Simulation summary

Q: What does ωB97M-V//ωB97X-D3(BJ) give for the oxidative addition Pt(CH₃)₂(CO)(g) + SiH₄(g) → PtH(SiH₃)(CH₃)₂(CO)(g) (remark: this method missed its lab check on transition metals' reaction enthalpies; the bond is only partly broken in the product)?
A: The ΔH_rxn at 298 K is -80.4 kJ/mol, the reaction free energy ΔG at 100 °C and 1 bar is -27.0 kJ/mol, the reaction free energy ΔG at 200 °C and 1 bar is -12.6 kJ/mol, the reaction free energy ΔG at 300 °C and 1 bar is 1.7 kJ/mol and the reaction free energy ΔG at 400 °C and 1 bar is 15.9 kJ/mol.

Task: estimate the PBE0-D3(BJ)//ωB97X-D3(BJ) result for the reaction of ScCl₃ with SiH₄ to form Sc(SiH₃)Cl₂ and HCl in the gas phase (remark: not checked against measurements).
Answer: ΔH_rxn at 298 K 211.9 kJ/mol

Task: estimate the r2SCAN-D4//ωB97X-D3(BJ) result for gas-phase ligand exchange between AlH(CH₃)₂ and BH₃ to form AlH₂(CH₃) and BH₂CH₃ (remark: not checked against measurements).
Answer: ΔH_rxn at 298 K -13.0 kJ/mol

Q: What does ωB97M-V//PBE0-D3(BJ) give for the gas-phase reaction Hf(NMe2)4 + HF → HfF(NMe2)3 + HNMe2 (remark: not checked against measurements)?
A: The enthalpy of reaction at 298 K is -117.0 kJ/mol, the Gibbs free energy of reaction at 298 K and 1 bar is -124 kJ/mol, the Gibbs free energy of reaction at 500 K and 1 bar is -130 kJ/mol and the Gibbs free energy of reaction at 700 K and 1 bar is -135 kJ/mol.

Q: What does r2SCAN-D4//ωB97X-D3(BJ) give for the gas-phase reaction between WO₂Cl₂ and H₂O yielding the addition product WO(OH)₂Cl₂ (remark: not checked against measurements)?
A: The ΔH_rxn at 298 K is -49.0 kJ/mol.

Task: estimate the RPBE//PBE0-D3(BJ) result for the gas-phase reaction CF3CHO → CF2CO + HF (remark: not checked against measurements).
Answer: enthalpy of reaction at 298 K 150.6 kJ/mol

Q: What does ωB97M-V//PBE0-D3(BJ) give for the gas-phase reaction HfCp2Me2 + H2O → HfCp2Me(OH) + CH4 (remark: not checked against measurements)?
A: The enthalpy of reaction at 298 K is -153.3 kJ/mol, the Gibbs free energy of reaction at 298 K and 1 bar is -151 kJ/mol, the Gibbs free energy of reaction at 500 K and 1 bar is -149 kJ/mol and the Gibbs free energy of reaction at 700 K and 1 bar is -147 kJ/mol.

Task: estimate the CCSD(T)//ωB97X-D3(BJ) result for the gas-phase oxidative addition RhCl(CO) + SiH2Cl2 → Rh(SiH2Cl)Cl2(CO) (remark: the same calculation in ωB97M-V missed its lab check on transition metals' reaction enthalpies).
Answer: ΔH_rxn at 298 K -92.6 kJ/mol

Task: estimate the RPBE//PBE0-D3(BJ) result for the gas-phase reaction Hdmpd → CH3C(CH3)CHCCH2 + CH3 (Hdmpd: 2,4-dimethyl-1,3-pentadiene, dmpd: 2,4-dimethylpentadienyl).
Answer: enthalpy of reaction at 298 K 305.8 kJ/mol

Task: estimate the CCSD(T)//PBE0-D3(BJ) result for the gas-phase reaction Ti(CH3)2Cp2 → Ti(CH3)2Cp + Cp (remark: not checked against measurements).
Answer: enthalpy of reaction at 298 K 348.4 kJ/mol

Task: estimate the PBE0-D3(BJ) result for the gas-phase reaction CH3CCN(CH3)CH3 → CH3N(CH3)CCCH2 + H (remark: not checked against measurements).
Answer: enthalpy of reaction at 298 K 344.3 kJ/mol and reaction entropy ΔS at T = 298 K and p = 1 bar 117 J/(mol K)

Task: estimate the PW6B95-D3(BJ)//ωB97X-D3(BJ) (ωB97X-V for some structures) result for the gas-phase oxidative addition MoCp(CO)(NO) + SiH2Cl2 → Mo(SiH2Cl)CpCl(CO)(NO) (remark: the same calculation in ωB97M-V missed its lab check on transition metals' reaction enthalpies).
Answer: ΔH_rxn at 298 K -117.9 kJ/mol